Li14MgF16 [I4/mmm] was studied in DFT-r2SCAN, where its magnetic moment equals 0.00 μB/atom.

Ba2MoN2 [P-1] was studied in r²SCAN+rVV10, where its magnetic moment equals 0.00 μB/atom.

BiGaO2(CO3) [C2/m] was studied in r²SCAN+rVV10, where its magnetic moment equals 0.00 μB/atom.

Be3CO [R-3] was studied in DFT-r2SCAN, where its magnetic moment equals 0.00 μB/atom.

La2CuFeO6 [Pmn21] was studied in r²SCAN+U, where its magnetic moment equals 0.00 μB/atom.

ordered TiMn2Sn0.5Ge0.5 [P4/mmm] was studied in DFT-PBEsol, where its magnetic moment equals 0.49 μB/atom.

Within r²SCAN+D4, Sb4As2Te3 [P-3m1] is found to have a magnetic moment of 0.00 μB/atom.

Within DFT-r2SCAN, hollandite-type manganese(IV) oxide is found to have a magnetic moment of 0.00 μB/atom.